Calculated properties

Ca5CuAu2 in Pbam was studied in DFT-r2SCAN, where its ε2^inter(3 eV) equals 1.8 and its ε2^inter(5 eV) equals 4.1.

Cu2AuSi in Pmmm was studied in DFT-r2SCAN, where its ε2^inter(0.5 eV) equals 59, its ε2^inter(0.75 eV) equals 61, its ε2^inter(1 eV) equals 47, its ε2^inter(1.25 eV) equals 32, its ε2^inter(1.5 eV) equals 23 and its ε2^inter(2 eV) equals 15.